Simulation summary

- YAG (YAG), interstitial Pd atom (Pd_i): r2SCAN meta-GGA (remark: the spin is unsure; a lower state may be missing) local moment on the Pd atom (charge +1, in its PAW sphere) 0.67 μB
- cubic strontium titanate [Pm-3m, #221], substitutional Pd impurity at the Sr site (Pd_Sr): r2SCAN meta-GGA (remark: the spin is unsure) local moment on the Pd atom (charge -1, in its PAW sphere) 0.80 μB